[LC-ωPBE-D3(BJ)/SMD//B3LYP-D4] aqueous oxidation of the Si-Si bond of SiH-Si at a corner of a ten-atom cage cut from silicon and capped with H, as on a (111) face (a cluster model of silicon) by peracetic acid with HF, microsolvated by 3 additional waters, 1 M etchant with its components preassociated, oxidation via a stepwise route (remark: this method missed its lab check): ΔG‡ at 25 °C (maximum rise in G from the reactants or any prior minimum) = 134.1 kJ/mol, log10 k (Eyring, per bond, k in s⁻¹, 25 °C, 1 M preassociated etchant) = -10.7
[r2SCAN+rVV10] a 2-atom Co cluster on bare Si0.5Ge0.5(100), with buckled dimers (p(2×2)), lowest form found, including any reaction with the surface (remark: this method missed its lab check; an atom lies within the surface; it reacts with the surface, and a lower structure may well be missing): energy released per atom when isolated adatoms aggregate into the cluster (positive if exothermic) = 0.52 eV, average energy per atom needed to remove all atoms of the cluster from the surface to vacuum as free atoms = 4.52 eV
[HSE06 on r2SCAN+rVV10 geometries] Pca2₁ ZrO2 with 6.25% Lu on cation sites, compensated by vacancies on 1.56% of O sites, Zr30Lu2O63 SQS supercell, one configuration, matched to the polar phase's (111) plane at 0% biaxial strain, own lowest-energy orientation (remark: not checked against measurements): theoretical band gap (counting any defect levels) = 4.85 eV
[r2SCAN+rVV10] single Mg adatom on monolayer h-BN (remark: this method missed its lab check on barriers; a barrier under about 0.01 eV isn't resolved): activation energy for adatom hopping along the easiest direction = 0.000 eV
[r2SCAN with a full core hole] a-In-Zn-O (cation ratio In:Zn = 2:1), O atom (neighbours In at 2.12 Å (which has 5 O), In at 2.18 Å (6 O), In at 2.22 Å (5 O), In at 2.23 Å (6 O); 2.38 Å from the defect) at an O vacancy (charge +2; the missing O was bonded to 3 In and 1 Zn; nearest metals Zn at 1.9 Å, In at 2.1 Å, In at 2.4 Å, In at 2.9 Å and In at 3.3 Å), spectrum broadened by 1 eV, photon energies calibrated using the experimental ZnO peak (remark: not checked against measurements; a learned potential made the glass; includes a lasting rearrangement of the glass): σ_peak (O K-edge absorption, 1st of 3 peaks) = 1.09 Mb, oxygen K-edge photoabsorption cross section at peak 2 of 3 = 0.64 Mb, peak absorption cross section σ_peak at the oxygen K edge (3rd peak out of 3) = 0.79 Mb
[HSE06 on r2SCAN+rVV10 geometries] polar orthorhombic (Pca21) Hf0.25Zr0.75O2 with Y on 12.5% of the cation sites and compensating vacancies on 3.12% of the O sites, stress-free, one quasi-random Zr21Hf7Y4O62 cell, uniform polarization reversal through the tetragonal structure (remark: not checked against measurements; a more distorted form of the stress-free polar phase is lower): switching barrier Eb = 21.9 meV per formula unit
[r2SCAN+rVV10] initially bare rutile-phase GeO2(110) with O replaced by Cl (2 Cl per O) at an areal density of 2.8 O nm⁻², A = 1.07 nm² per surface cell (remark: sensitive to the slab's thickness): ⟨q_Bader⟩ before modification, surface Ge sites taking up 1 added Cl = 2.54 e, mean net atomic charge (Bader) after modification, surface Ge with 1 added Cl neighbours = 2.49 e, mean Ge–O back-bond length before modification, for back bonds that stay intact, surface Ge bonded to 1 of the added Cl = 1.907 Å, final mean length of surviving Ge–O back bonds at surface Ge coordinated by 1 added Cl = 1.901 Å
[hybrid DFT (HSE06)] rutile (TiO2), Pt-for-Ti substitution (PtTi), charge +2, spin 1, about C1 symmetry, nucleus: O with 3 Ti at 1.91 to 2.00 Å, 2.77 Å from the atom with the most spin, mean of 2 alike (remark: the sign means little, as η is near 1): quadrupolar coupling constant χ of oxygen-17 = 1.46 MHz, η = 0.90
[transition-state theory on RPBE//r2SCAN+rVV10] α-cristobalite SiO2(101) surface with 4.9 single silanol groups/nm², reaction Y-O-H* + Ti(OMe)4 → Y-O-Ti(OMe)3* + MeOH (next cycle's ligand exchange; following O-H* + YCp3 → O-Y(C5H5)2* + CpH and then O-Y(C5H5)2* + H2O → O-Y(C5H5)(OH)* + CpH and then O-Y(C5H5)(OH)* + H2O → O-Y(OH)2* + CpH; the grafted Y is bonded to three O and one OH of the surface), lateral cell size 1.63 nm² (remark: r2SCAN+rVV10 missed its lab check on barriers; a surface group had already gained or lost an atom, unlike in the equation; the reference surface relaxed to a lower form; the starting fragment isn't quite the equation's): log_10 k(100 °C) for barrier crossing by the adsorbed reactant (k in s⁻¹) = 4.6, log_10 k(200 °C) for barrier crossing by the adsorbed reactant (k in s⁻¹) = 6.3, log_10 k(300 °C) for barrier crossing by the adsorbed reactant (k in s⁻¹) = 7.4, log_10 k(400 °C) for barrier crossing by the adsorbed reactant (k in s⁻¹) = 8.2
[PW6B95-D3(BJ)//ωB97X-D3(BJ)] reactant complex (RC) for the insertion reaction SiH2I2 + SiHCl → SiH2ISiHClI in the gas phase, singlet spin state (remark: not checked against measurements): enthalpy change from the free reactants at 298 K = -42.2 kJ/mol
[RPBE on r2SCAN+rVV10 geometries] zero-bias junction of w-Al0.75Y0.25N(0001) with Ta-terminated TaC(111) on both sides, 8 cation layers thick, ordered alloy with minority cations in zigzag chains, rock-salt TaC strained to match the film, abrupt interfaces, single domain (remark: the same calculation in r2SCAN+rVV10 missed its lab check; the electrode is strained by up to 6.2%; includes any change in the interface's bonding): change in the interfacial barrier EC − EF on ferroelectric switching (P away from minus toward the electrode) = -0.27 eV
[HSE06 on r2SCAN geometries] a-InGaZnO (In:Ga:Zn = 1:4:1), In atom (bonded to 5 O; 3.75 Å from the defect) at interstitial H (charge -1; as H on metal; nearest metals Ga at 1.8 Å, In at 1.9 Å, Ga at 2.2 Å, Ga at 3.2 Å and Ga at 3.3 Å) (remark: such values missed their lab check, which had only other elements; a learned potential made the glass; usually not the lowest form at this charge; includes a lasting rearrangement of the glass): ¹¹⁵In nuclear quadrupole coupling constant (C_Q) = 296 MHz